At the PBEsol on HSE06 geometries level, a substitutional Pt impurity at the Zn site (Pt<sub>Zn</sub>) in wurtzite ZnO (charge -1, spin 1/2, about Cs symmetry, nucleus: Zn with 4 O at 1.95 to 2.02 Å, 3.73 Å from the atom with the most spin) shows a zinc-67 nuclear quadrupole coupling constant (NQCC) of 9.28 MHz and a spin density integrated over the atom's Voronoi cell of 0.011 electrons.

According to PBEsol + non-self-consistent spin-orbit coupling, a freestanding (111) thin film (t = 0.68 nm) of Pt (Fm-3m, No. 225) (3 layers of atoms, upper face decorated with ordered chlorine adatoms (7.5 nm⁻²), J ∥ [10-1], T = 300 K) (remark: not checked against measurements; the adsorbed atoms are so close that they probably repel and overlap) has a width-normalised Sharvin conductance G<sub>Sh</sub>/W of 11.0 G₀/nm, an area-normalized ballistic conductance of 1.25 ×10¹⁵ S/m², a specific ballistic conductance (G/A) divided by its bulk value of 0.710, a σ/σ<sub>bulk</sub> in the constant relaxation time approximation with τ = τ<sub>bulk</sub> of 0.593 and a ballistic conductance normalised by that of the bare film for the same transport direction of 0.782.

According to DD-PBE0 on HSE06 geometries, a substitutional Re impurity at the Si site (Re<sub>Si</sub>) in 4H-SiC (4H host, h site of the Si sublattice, 0 charge state, spin-1/2, near-Cs symmetry) (remark: a mean over unlike nuclei or directions) has a spin population summed over all C atoms of 0.14 electrons, a spin population summed over all Re atoms of 0.71 electrons and a spin population summed over all Si atoms of 0.14 electrons.

According to LAK with a full core hole on r2SCAN geometries, an O atom (neighbours Ga at 1.82 Å (which has 4 O), Ga at 1.89 Å (5 O), Ga at 1.97 Å (6 O)) in indium gallium oxide (amorphous, 1 In per 5 Ga) (undefected host, quenched structure no. 7, broadening width 1 eV, energies corrected to reproduce the experimental peak in ZnO) (remark: such values missed their lab check; a learned potential made the glass) has an O K-edge absorption onset at a cross section of 0.25 Mb of 532.36 eV, an absorption-weighted mean photon energy ⟨E⟩ at the O K edge from 528 to 548 eV of 539.07 eV, an O K-edge XAS peak position (1st of 4 peaks) of 534.5 eV, a photon energy of O K-edge absorption peak 2 of 4 of 536.3 eV, an energy position of peak 3 of 4 in the O K-edge absorption spectrum of 539.6 eV and an O K-edge XANES peak energy (peak 4 of 4) of 544.5 eV.

At the binary-encounter-Bethe (BEB) theory on G0W0 levels//ωB97X-D3(BJ) level, gaseous SiCl3(OCH2CF3) (name: trichloro(2,2,2-trifluoroethoxy)silane) (remark: this method missed its lab check) shows a maximum of the total ionization cross section σ<sub>ion</sub>(E) for electron collisions of 20.2 Å².

At the r2SCAN + T-matrix and Boltzmann transport level, a substitutional W impurity at the Ga site (W<sub>Ga</sub>) in corundum-type Ga<sub>2</sub>O<sub>3</sub> (charge +3, defect conc. 1E20 cm-3, w/o free-carrier scattering) (remark: this method missed its lab check on dopants that give free carriers) shows a mean rate of pure mass-difference scattering of phonons by defects at 1.5 THz of 0.92 ns⁻¹, a mean rate of pure mass-difference scattering of phonons by defects at 2 THz of 4.5 ns⁻¹, a mean rate of pure mass-difference scattering of phonons by defects at 3 THz of 97 ns⁻¹, a mean rate of pure mass-difference scattering of phonons by defects at 4 THz of 64 ns⁻¹, a mean rate of pure mass-difference scattering of phonons by defects at 6 THz of 43 ns⁻¹ and a mean rate of pure mass-difference scattering of phonons by defects at 8 THz of 41 ns⁻¹.

At the r2SCAN on HSE06 geometries level, Au at a substitutional site (Au<sub>C</sub>) in cubic diamond (C) (charge +1, spin 1, about C3v symmetry, nucleus: C with 4 C at 1.52 to 1.55 Å, 3.89 Å from the atom with the most spin, mean of 3 alike) shows a spin density integrated over the atom's Voronoi cell of 0.022 electrons.

At the PBEsol level, Ta self-diffusion along the Σ7 (321)[-111] symmetric tilt grain boundary in bcc Ta (remark: the same calculation in r2SCAN missed its lab check; metastable, as the host can rebuild around the defect) shows an activation energy for diffusion along [-111] (including any defect formation energy) of 2.12 eV.